DFT results

PBEsol run on MgZn7O8 (Cm), neutral Zn vacancy (site 5 of 7), 32-atom cell (remark: doubtful: the moment doesn't fit the electron count, so bands are partly filled on this k-mesh) finished: net spin moment of the cell = 1.703 μB, largest spin moment on one atom = 0.342 μB
TASK run on Ba1 Ge1 Li2 O4 (I-42m, No. 121), Ga substituting for Ge (Ga_Ge), 25% Ga substitution finished: net spin moment of the cell = 0.999 μB, largest spin moment on one atom = 0.135 μB
MS2 run on Be1 Br3 Cs1 (C2/m, No. 12), Te substituting for Br (Te_Br) (5-fold site), 1/24 substitution finished: net spin moment of the cell = 1 μB, largest spin moment on one atom = 0.449 μB
r2SCAN+D3(BJ) run on Al1 As2 Ga5 Sb4 (Pmm2, No. 25), neutral As-on-Ga antisite (As_Ga) (site 1 of 5), 24-site supercell finished: net spin moment of the cell = 0.000 μB, largest spin moment on one atom = 0.000 μB
LDA run on red lead (Pb3O4), Nb substituting for Pb (Nb_Pb) (6-fold site), 1/12 substitution (remark: doubtful) finished: net spin moment of the cell = 0.398 μB, largest spin moment on one atom = 0.090 μB
PBEsol run on Na1 Nb3 O8 (Ibam, No. 72), W substituting for Nb (W_Nb) (8-fold site), 1/6 substitution (remark: doubtful: the moment doesn't fit the electron count, so bands are partly filled on this k-mesh) finished: net spin moment of the cell = 0.780 μB, largest spin moment on one atom = 0.263 μB
LDA run on B1 AlN, Ag substituting for Al (Ag_Al), 1/27 substitution finished: net spin moment of the cell = 1.999 μB, largest spin moment on one atom = 0.489 μB
mBJ run on rocksalt ZnO (Fm-3m, No. 225), vanadium substituting for Zn, 3.7% V substitution finished: net spin moment of the cell = 3 μB, largest spin moment on one atom = 2.699 μB
PBEsol run on β-Ga2Se3 (Cc, No. 9), Cr substituting for Ga (Cr_Ga) (site 2 of 2), 1/12 substitution finished: net spin moment of the cell = 3 μB, largest spin moment on one atom = 2.709 μB
r2SCAN run on In1 K1 Te2 (I4/mcm, No. 140), neutral Te-on-In antisite (Te_In), 32-site supercell finished: net spin moment of the cell = 1 μB, largest spin moment on one atom = 0.329 μB
r2SCAN+D3(BJ) run on ordered Mg0.5Cd0.5Te (P1, No. 1), Ga substituting for Cd (Ga_Cd) (site 1 of 2), 1/8 substitution (remark: doubtful: the moment doesn't fit the electron count, so bands are partly filled on this k-mesh) finished: net spin moment of the cell = 0.850 μB, largest spin moment on one atom = 0.209 μB
LDA run on B1 C4 Cu1 N4 (P-43m, No. 215), Hf substituting for Cu (Hf_Cu), 1/4 substitution finished: net spin moment of the cell = 1 μB, largest spin moment on one atom = 0.379 μB
r2SCAN+D3(BJ)-ATM run on In1 Na3 O8 P2 (C2/m, No. 12), Sn substituting for P (Sn_P), 1/8 substitution finished: net spin moment of the cell = 1 μB, largest spin moment on one atom = 0.699 μB
rSCAN run on beta-Ge3N4 (P6_3/m, No. 176), Rh substituting for Ge (Rh_Ge), 1/18 substitution finished: net spin moment of the cell = 1 μB, largest spin moment on one atom = 0.561 μB
r2SCAN run on Ba1 F6 Ir1 (R-3m, No. 166), La substituting for Ba (La_Ba), 1/8 substitution finished: net spin moment of the cell = 7 μB, largest spin moment on one atom = 0.568 μB
mBJ run on α-cristobalite GeO2 (P4_12_12, No. 92), Sc substituting for Ge (Sc_Ge), 1/8 substitution finished: net spin moment of the cell = 1 μB, largest spin moment on one atom = 0.498 μB
r2SCAN run on Ni1 Pd9 Sn2 (P4/mmm, No. 123), Cd substituting for Pd (Cd_Pd) (site 2 of 4), 2.78% Cd substitution (remark: doubtful) finished: net spin moment of the cell = 8.291 μB
RS-DDH run on Bi1 Cs2 La1 Se4 (P2/m, No. 10), Zn substituting for Bi (Zn_Bi), 1/4 substitution finished: net spin moment of the cell = 1 μB, largest spin moment on one atom = 0.257 μB
r2SCAN+rVV10 run on α′-Ga2S3 (Cc, No. 9), Pb substituting for Ga (Pb_Ga) (site 2 of 2), 1/12 substitution finished: net spin moment of the cell = 1 μB, largest spin moment on one atom = 0.246 μB
PBEsol run on SrSiO3 (P-1), Na substituting for Sr (site 3 of 3), 1 in 6 finished: net spin moment of the cell = 1 μB, largest spin moment on one atom = 0.141 μB
WC run on ZB GaAs, Ir substituting for Ga (Ir_Ga), 1/16 substitution (remark: doubtful: the moment doesn't fit the electron count, so bands are partly filled on this k-mesh) finished: net spin moment of the cell = 0.570 μB, largest spin moment on one atom = 0.174 μB
PBEsol run on pyrochlore Sc2Mn2O7, Cr substituting for Mn (Cr_Mn), 1/8 substitution finished: net spin moment of the cell = 23 μB, largest spin moment on one atom = 2.554 μB
r2SCAN run on As2 Ni1 Rb2 (Cmcm, No. 63), neutral Ni-on-As antisite (Ni_As), 30-site supercell (remark: doubtful) finished: net spin moment of the cell = 1 μB
MGGAC run on half-Heusler TiPtGe, Gd substituting for Ti (Gd_Ti), 1/8 substitution (remark: doubtful) finished: net spin moment of the cell = 7.834 μB, largest spin moment on one atom = 6.901 μB
rev-vdW-DF2 run on ε-InSe, Bi substituting for Se (Bi_Se) (site 1 of 2), 1/16 substitution (remark: doubtful) finished: net spin moment of the cell = 0.256 μB, largest spin moment on one atom = 0.020 μB
PBEsol+SOC run on wurtz-stannite Li2CdGeO4, Ga substituting for Ge (Ga_Ge), 1/4 substitution finished: net spin moment of the cell = 0.999 μB, largest spin moment on one atom = 0.335 μB, largest orbital moment on one atom, in size = 0.003 μB
r2SCAN+D3(BJ)-ATM run on B2 Cd3 O6 (P-1, No. 2), neutral Cd vacancy (V_Cd) (site 3 of 3), 44-site supercell finished: net spin moment of the cell = 2 μB, largest spin moment on one atom = 0.388 μB
optB86b-vdW run on Bi1 In1 O4 (Cmmm, No. 65), N substituting for O (N_O) (next to 2 Bi and 1 In), 1/16 substitution finished: net spin moment of the cell = 1 μB, largest spin moment on one atom = 0.627 μB
DD-PBE0 run on Sc2In3GaN6 (C2/m), neutral In vacancy (site 2 of 2), 36-atom cell finished: net spin moment of the cell = 3 μB, largest spin moment on one atom = 0.328 μB
r2SCAN+rVV10 run on Zn3Al2O6 (R3m), neutral Al interstitial, 44-atom cell finished: net spin moment of the cell = 1 μB, largest spin moment on one atom = 0.086 μB
r2SCAN+rVV10 run on C1 N2 O1 Sn2 (Pccn, No. 56), Cl substituting for O (Cl_O), 1/8 substitution finished: net spin moment of the cell = 1 μB, largest spin moment on one atom = 0.071 μB
r2SCAN run on C1 F2 N2 Sr2 (P-3m1, No. 164), S substituting for F (S_F), 1/8 substitution finished: net spin moment of the cell = 1 μB, largest spin moment on one atom = 0.470 μB